crystal & space group & case & functional & electronic DOS in a window of about ±0.4 eV centered on the Fermi energy [states/eV per atom] \\
\hline
TiMoS₂Se₂ & P3m1 & Br-for-S substitution (BrS) (next to 3 Ti), 1/8 substitution & LDA & 0.336 \\